First-principles data

| formula | symmetry | system | theory | remark | result |
|---|---|---|---|---|---|
| Mg₂Au₄CuSn | R3̄m | - | PET-OMat-S (machine-learned potential) | - | softest optical mode frequency at q = 0 (negative if unstable) 40.16 cm-1 |
| W₃MoCu₂Al₁₀ | P4/mmm | neutral interstitial C (Cᵢ), 32 atoms per supercell, pure elements as reference | MACE-MPA-0 (machine-learned potential) | - | ΔEf 0.85 eV |
| Ba₂Cu₂TeSe₂ | P1̄ | - | r2SCAN meta-GGA | - | me* 0.54 m_e |
| AuCu₂Zn(110) surface | Pmmm | film thickness 4.4 Å | DFT (PBEsol) | - | γ_surf 1.19 J m-2 |
| Sc₅Sb₄Se(001) surface | Immm | film thickness 10.1 Å | HSE06 hybrid DFT | doubtful: it includes the strain energy of another functional's geometry | γ_surf 1.15 J m-2 |
| Rb₂ReBr₆ | Fm3̄m | neutral native Re interstitial (Reᵢ), supercell of 36 atoms | PBE0 | not the ground state | calculated largest Eg near the Fermi energy 1.700 eV; calculated HOMO-LUMO gap 1.543 eV; total spin magnetic moment of the cell 9 μB; highest spin moment of any atom 2.255 μB |
| Mg7PdC4 | Amm2 | middle pair | HSE06 hybrid DFT | doubtful: it includes the strain energy of another functional's geometry | pair interaction energy (negative = attractive) -0.568 eV |
| HgGeSe(100) surface | P2₁/m | film thickness 3.9 Å | HSE06 hybrid DFT | - | calculated bandgap energy 1.47 eV |
| Ti₃NbS₈ | P3̄m1 | - | r2SCAN+D3(BJ) | - | formation energy -1.49 eV per atom |
| Hf₂TiVO₈ | Imm2 | - | DFT-LDA | - | volume per atom 10.9 Å³ per atom |
| CaMnIrGe₂(100) surface | I4̄m2 | film thickness 4.0 Å | PBEsol+SOC | - | E_vac − EF 3.63 eV |
| Hf₂Ta₃Si₄ | P2₁/c | - | r2SCAN meta-GGA | - | shortest interatomic distance 2.408 Å |
| RuCoCu₂Al₄ | P4mm | Sn incorporated on the Al sublattice (Sn_Al) (next to 6 Al, 4 Co and 4 Cu), 1/16 substitution | r2SCAN meta-GGA | - | ΔE_sub 1.69 eV |
| LaAuSTe | Pbcm | Br incorporated on the S sublattice (Br_S), 1/8 substitution | MACE-MPA-0+D3(BJ) (machine-learned potential) | - | ΔE_sub 0.10 eV |
| VGa₃(100) surface | I4/mmm | film thickness 3.7 Å | DFT (PBEsol) | - | E_vac − EF 4.47 eV |
| Zr₆N₅(110) surface | C2/m | film thickness 9.3 Å | r2SCAN meta-GGA | - | E_vac − EF 3.35 eV |
| lithium permanganate (LiMnO₄) | Cmcm | neutral Mn vacancy defect (v_Mn), supercell of 48 atoms | DFT (PBEsol) | doubtful: the moment doesn't fit the electron count, so bands are partly filled on this k-mesh | total spin magnetic moment of the cell 3.109 μB; highest spin moment of any atom 0.604 μB |
| CoCuSn2 | P-3m1 | - | PET-OMat-S (machine-learned potential) | - | elastic stiffness constant C44 51.63 GPa; ν (Hill average) 0.336; longitudinal wave velocity of the polycrystalline aggregate 4.157 km/s; polycrystalline transverse sound velocity 2.065 km/s; Debye characteristic temperature from elastic data 262.8 K |
| Ba₄In₄AsP₃ | Pm | - | r2SCAN meta-GGA | - | formation energy -0.97 eV per atom |
| ZrMn₆AlSn₅ | P6̄m2 | - | r2SCAN meta-GGA | - | cell parameter a 5.537 Å; c 9.023 Å; ρ_calc 7.219 g/cm³; average nearest-neighbour interatomic distance 2.758 Å; average nearest-neighbor distance around Sn (CN = 6) 2.832 Å |
| Hf₃PTe₃ | P2₁/m | - | HSE06 hybrid DFT | - | near-Fermi-level density of states (DOS, window half-width ≈ 0.4 eV) 0.288 states/eV per atom |
| Zr₂TiGeO₈ | Cmmm | P incorporated on the O sublattice (P_O) (next to 1 Ge and 2 Zr), 1/32 substitution | HSE06 hybrid DFT | - | ΔE_sub 7.45 eV |
| ScMnSi | P4/nmm | (100) surface, 7.5 Å film | HSE06 hybrid DFT | doubtful: it includes the strain energy of another functional's geometry | γ_surf 1.73 J m-2 |
| ordered Mg₂Si₀.₅Ge₀.₅ | P4/mmm | - | DFT (PBEsol) | - | K0 55 GPa |
| iodine oxytrifluoride (IOF₃) | P2₁2₁2₁ | Sn incorporated on the I sublattice (Sn_I), 12.5% Sn-doped | rVV10 | - | total spin magnetic moment of the cell 1 μB; highest spin moment of any atom 0.202 μB |
| NiFe | I41/amd | - | rev-vdW-DF2 | doubtful: it includes the strain energy of another functional's geometry | formation energy 0.00 eV per atom |
| Ti5Se4 | I4/m | - | DFT (PBEsol) | - | volume per atom 17.5 Å³ per atom |
| VCr₈(100) surface | I4/mmm | film thickness 8.5 Å | r2SCAN meta-GGA | doubtful: a missing or small moment may come from starting with too little spin, or none | shortest interatomic distance 2.231 Å |
| Co2Pt7 | Fmmm | Fe substituting for Co, 1 in 6 | r2SCAN meta-GGA | - | cell parameter a 3.865 Å; b-axis length 11.65 Å; c 11.64 Å; avg. dopant–NN distance (12 neighbors) 2.699 Å; per-atom volume change ΔV/V0 0.266 % |
| K₄Au₂PSb | Amm2 | - | HSE06 hybrid DFT | - | calculated bandgap energy 1.52 eV |
| Re₃SnS₄Te₄ | R3m | Bi incorporated on the Te sublattice (Bi_Te) (next to 2 Re and 1 Sn), 1/16 substitution | OFR2 | - | near-Fermi-level density of states (DOS, window half-width ≈ 0.4 eV) 0.430 states/eV per atom |
| Na₂Li₂MgZnTe₄ | Cm | - | mBJ | - | me* 0.26 m_e |